Computed values

crystal, symmetry, case, functional, remark, result
SiC, "P6₃/mmc, No. 194", -, TPSS, -, electronic DOS in a window of about ±0.2 eV centered on the Fermi energy 0.105 states/eV per atom
TaMo, "R3̄m, No. 166", under biaxial strain of +4.5% in the (0001) plane, DFT (PBEsol), -, electronic DOS in a window of about ±0.2 eV centered on the Fermi energy 0.828 states/eV per atom; strain energy 67.64 meV per atom; direction-averaged in-plane stress σip (positive for tension) 15.02 GPa
PtPd₂NiSi₂, "P4̄m2, No. 115", "ε_biax = +1.5% in the (100) plane, all other strains zero", DFT (PBEsol), -, electronic DOS in a window of about ±0.2 eV centered on the Fermi energy 0.546 states/eV per atom; strain energy 8.163 meV per atom; direction-averaged in-plane stress σip (positive for tension) 5.769 GPa
WVO₄, "Cmmm, No. 65", "uniaxial ε_[100] = +2.4%, ε⊥ = 0", WC, -, "electronic DOS in a window of about ±0.2 eV centered on the Fermi energy 0.487 states/eV per atom; spin polarization near EF 32.88 %; maximum local spin moment 1.501 μ_B; strain energy 11.34 meV per atom; σ (uniaxial, tension positive) 14.16 GPa"
ordered Si₀.₅Ge₀.₅, "P6₃/mmc, No. 194", -, DFT (PBEsol), -, electronic DOS in a window of about ±0.2 eV centered on the Fermi energy 0.463 states/eV per atom; shear modulus (VRH average) 30.19 GPa; VRH Young's modulus 80.76 GPa; c11 106.5 GPa; c12 51.26 GPa; c13 81.22 GPa
PdNiSi₂, "Pmn2₁, No. 31", using the PdNiGe₂ cell parameters, DFT (PBE), -, electronic DOS in a window of about ±0.2 eV centered on the Fermi energy 0.279 states/eV per atom
FeNi₅, "P3̄m1, No. 164", +2.4% strain applied along the [0001] axis, vdW-DF-C09, -, electronic DOS in a window of about ±0.2 eV centered on the Fermi energy 1.404 states/eV per atom; spin polarization near EF -73.53 %; maximum local spin moment 2.492 μ_B
Ta2SiGe, Pmm2, +1% uniaxial strain along [010], DFT (PBEsol), -, "electronic DOS in a window of about ±0.2 eV centered on the Fermi energy 0.356 states/eV per atom; ⟨vF⟩ 7.080 10⁵ m/s; strain energy 0.941 meV per atom; σ (uniaxial, tension positive) 1.948 GPa"
Co₂AgCu, "P6̄m2, No. 187", -, optB88-vdW, -, electronic DOS in a window of about ±0.2 eV centered on the Fermi energy 1.063 states/eV per atom; ⟨vF⟩ 3.028 10⁵ m/s; spin polarization near EF -70.38 %; maximum local spin moment 1.641 μ_B
TaWCo, "P3m1, No. 156", -, DFT (PBE), -, electronic DOS in a window of about ±0.2 eV centered on the Fermi energy 1.173 states/eV per atom; ⟨vF⟩ 3.000 10⁵ m/s; spin polarization near EF -14.96 %; maximum local spin moment 0.876 μ_B
ordered Ge₀.₂₅Si₀.₇₅C, "Pmm2, No. 25", -, DFT-LDA, -, electronic DOS in a window of about ±0.2 eV centered on the Fermi energy 0.172 states/eV per atom
CsCl-type RuAl, -, "ε_biax = +1.5% in the (111) plane, all other strains zero", DFT (PBEsol), -, electronic DOS in a window of about ±0.2 eV centered on the Fermi energy 0.812 states/eV per atom; ⟨vF⟩ 5.465 10⁵ m/s; strain energy 9.185 meV per atom; direction-averaged in-plane stress σip (positive for tension) 7.371 GPa
FeCoCu, "P3m1, No. 156", using the FeCoPt cell parameters, DFT (PBEsol), doubtful, electronic DOS in a window of about ±0.2 eV centered on the Fermi energy 1.202 states/eV per atom; spin polarization near EF -69.93 %; maximum local spin moment 2.585 μ_B
ordered Sn₀.₃₇₅Si₀.₁₂₅Ge₀.₅, "P4̄3m, No. 215", under biaxial strain of -1.2% in the (001) plane, DFT (PBEsol), -, electronic DOS in a window of about ±0.2 eV centered on the Fermi energy 0.028 states/eV per atom; strain energy 2.553 meV per atom; direction-averaged in-plane stress σip (positive for tension) -1.220 GPa
TiNbCSi, "R3m, No. 160", -, DFT (r2SCAN), -, electronic DOS in a window of about ±0.2 eV centered on the Fermi energy 0.582 states/eV per atom; ⟨vF⟩ 4.320 10⁵ m/s
Li₂CuBi, "Fm3̄m, No. 225", at 12 GPa, WC, -, electronic DOS in a window of about ±0.2 eV centered on the Fermi energy 0.289 states/eV per atom; ⟨vF⟩ 8.148 10⁵ m/s